Within r²SCAN + T-matrix and Boltzmann transport, interstitial Cu in 4H-SiC (P63mc) (4H polytype, charge +1, no free-carrier scattering, 1e20 defects/cm³, averaged over directions) (remark: this method missed its lab check on dopants that give free carriers; the defect's scattering is probably a little low) is found to have a LTC at 300 K with the defect modelled as massless and altering only the interatomic force constants of 291 W/mK.